Computed values

According to r²SCAN+D3(BJ), Cu4ZrS4 in #121 ((110) in-plane biaxial strain of +0.8%) has a theoretical direct band gap of 2.003 eV.